Computed values

Task: estimate the N12 result for monoclinic HfNbNiSi₂ (space group C2/m).
Answer: DOS within ~0.2 eV of E_F 0.527 states/eV per atom

Task: estimate the HSE06 result for keithconnite (Pd₂₀Te₇).
Answer: ΔE_f -0.50 eV per atom